Computed values

[DFT-r2SCAN] the D022 Al3Nb(112) / 2.4 O atoms per nm² / D022 Al3Nb(112) junction, listed from the bottom up, close-packed rows parallel, the two leads aligned (remark: an idealized interface): net Bader charge per area of the O = -4.4 e/nm²
[DFT-r2SCAN] bcc Mo(110)/O (7.1 atoms/nm²)/bcc Mo(110) interface, listed from the bottom up, close-packed rows parallel (remark: an idealized interface; a lower structure may exist): net Bader charge per area of the O = -8.6 e/nm²
[DFT-r2SCAN] O-decorated bcc Mo(110)/fcc Cu(111) interface (28.4 O atoms per nm²), listed from the bottom up, matched at 11:14 surface cells, strained by up to 1.7%, each crystal's close-packed rows turned from the last one's by 4° (remark: an idealized interface): net Bader charge per area of the O = -30.9 e/nm²
[DFT-r2SCAN] MnP-type NiSi(010) with 7 O/nm² at its interface with another MnP-type NiSi(010), listed from the bottom up, close-packed rows parallel (remark: an idealized interface): net Bader charge per area of the O = -12.0 e/nm²